Calculated properties

r²SCAN+rVV10 gives TaNbNi₂Al₄ (0 1 0) (No. 8) (5.6 Å film) a mean density of states in a window of roughly ±0.2 eV centred on E_F of 0.735 states/eV per atom.
LDA gives a film, in (110) orientation, of Co₂Pt₂NiAl (about 8 Å thick) a mean density of states in a window of roughly ±0.2 eV centred on E_F of 1.229 states/eV per atom, a spin polarization around the Fermi energy of -43.90 % and a maximum site-projected spin moment of 1.928 μB.
r²SCAN predicts that PdNi (0 0 1) (No. 12) (13.0 Å film) has a mean density of states in a window of roughly ±0.2 eV centred on E_F of 0.978 states/eV per atom, a spin polarization around the Fermi energy of -74.91 % and a maximum site-projected spin moment of 0.958 μB.
v2-sregTM predicts that TiAl3-type VPd₃ (1 0 0) (5.7 Å film) (remark: not the ground state) has a mean density of states in a window of roughly ±0.2 eV centred on E_F of 0.938 states/eV per atom, a spin polarization around the Fermi energy of 50.95 % and a maximum site-projected spin moment of 1.591 μB.
r²SCAN predicts that RhPdAs (P-62m) has a mean density of states in a window of roughly ±0.2 eV centred on E_F of 0.264 states/eV per atom.
GGA-PBEsol predicts that BaYZn₂Ge₂ (11-20) (No. 164) (6.4 Å film) has a mean density of states in a window of roughly ±0.2 eV centred on E_F of 0.436 states/eV per atom.
LDA predicts that Rh₅Sn (0 1 0) (No. 65) (11.6 Å film) has a mean density of states in a window of roughly ±0.2 eV centred on E_F of 1.333 states/eV per atom.
HSE predicts that a (100) film of FeCo4Ge (about 15 Å thick (on the ordered crystal's own axes), with Pt for the outermost Co) has a mean density of states in a window of roughly ±0.2 eV centred on E_F of 0.269 states/eV per atom, a spin polarization around the Fermi energy of -21.57 % and a maximum site-projected spin moment of 3.338 μB.
LDA gives MgMnP (1 0 0) (No. 129) (3.7 Å film) a mean density of states in a window of roughly ±0.2 eV centred on E_F of 0.753 states/eV per atom, a spin polarization around the Fermi energy of -32.44 % and a maximum site-projected spin moment of 3.485 μB.
GGA-PBEsol gives the (001) surface of V4Rh (C2/m) (13.1 Å film) a mean density of states in a window of roughly ±0.2 eV centred on E_F of 1.093 states/eV per atom.
HSE predicts that Mg₄ZnIn₅ (No. 123) (remark: doubtful) has a mean density of states in a window of roughly ±0.2 eV centred on E_F of 0.316 states/eV per atom.
r²SCAN gives MgAu₄CuAl₂ (10-10) (No. 166) (3.9 Å film) a mean density of states in a window of roughly ±0.2 eV centred on E_F of 0.327 states/eV per atom.
GGA-PBEsol gives CaNbIr₂Al (1 0 0) (No. 119) (6.2 Å film) a mean density of states in a window of roughly ±0.2 eV centred on E_F of 0.718 states/eV per atom.
r²SCAN gives La₂AgSi₃ (No. 187) a mean density of states in a window of roughly ±0.2 eV centred on E_F of 0.519 states/eV per atom.
GGA-PBEsol predicts that Zr₃Co₂Ga₄ (No. 12) has a mean density of states in a window of roughly ±0.2 eV centred on E_F of 0.649 states/eV per atom, a G_VRH of 71.05 GPa, an aggregate Young's modulus Y (VRH) of 181.9 GPa, a Poisson's ratio ν_H in the Hill approximation of 0.280, a longitudinal sound velocity v_l (polycrystalline) of 5.508 km s⁻¹ and a transverse elastic wave velocity in the polycrystal of 3.043 km s⁻¹.
r²SCAN predicts that Pt₇Ag₂ (No. 162) has a mean density of states in a window of roughly ±0.2 eV centred on E_F of 1.070 states/eV per atom.
LDA gives the (110) surface of TiNbWAl (P4mm) (11.5 Å film) a mean density of states in a window of roughly ±0.2 eV centred on E_F of 0.796 states/eV per atom.
rev-vdW-DF2 predicts that Ag₂CuSbSe₄ (1 0 0) (No. 121) (14.3 Å film) has a mean density of states in a window of roughly ±0.2 eV centred on E_F of 0.416 states/eV per atom.
GGA-PBEsol predicts that ScZrNi2 (Fm-3m) has a mean density of states in a window of roughly ±0.2 eV centred on E_F of 0.877 states/eV per atom, a Fermi-surface average of v_F of 3.800 10⁵ m/s, a G_VRH of 42.13 GPa, an aggregate Young's modulus Y (VRH) of 114.6 GPa, a c11 of 186.4 GPa and a c12 of 111.7 GPa.
HSE predicts that a (110) film of Ta3In (about 7 Å thick, with Pb for the outermost In) has a mean density of states in a window of roughly ±0.2 eV centred on E_F of 0.656 states/eV per atom.
r²SCAN predicts that In₂SbSe (1 1 0) (No. 123) (11.9 Å film) (remark: doubtful) has a mean density of states in a window of roughly ±0.2 eV centred on E_F of 0.300 states/eV per atom.
optB88-vdW predicts that Ca₆AuAg (No. 139) has a mean density of states in a window of roughly ±0.2 eV centred on E_F of 0.936 states/eV per atom.
GGA-PBEsol predicts that the (11-20) surface of ZnInF6 (R-3) (10.5 Å film) has a mean density of states in a window of roughly ±0.2 eV centred on E_F of 1.054 states/eV per atom.
GGA-PBEsol predicts that LaV₆Sn₆ (10-11) (No. 191) (8.4 Å film) has a mean density of states in a window of roughly ±0.2 eV centred on E_F of 0.759 states/eV per atom.